{"formula": "Cu_Ni substitutional defect at the coincidence interface of NiSi2(111) terminated by Si and TiN(111) terminated by N", "case": "substituting on the most compressed Ni site, one solute atom per 0.88 nm², matched at 7:12 surface cells, rotated by 10.9°, TiN strained by -2.8% and -2.8%", "xc": "r2SCAN", "remark": "not checked against measurements; an idealized interface, with no sites tried inside the TiN", "segregation energy from a substitutional site in bulk NiSi2 (negative if bound) [eV]": -0.54}
{"formula": "B substituting for Si at the metastable form of the coincidence interface of Si-terminated NiSi2(111) with O-terminated α-quartz SiO2(0001)", "case": "1 solute per 0.88 nm², 7:4 surface unit cell match, twist angle 19.1°, SiO2 strain 2.4% and 2.4%", "xc": "PBEsol", "remark": "not checked against measurements; an idealized interface, with no sites tried inside the SiO2; the partner has distorted; the clean interface may be only metastable", "segregation energy from a substitutional site in bulk NiSi2 (negative if bound) (most stable site) [eV]": -1.21}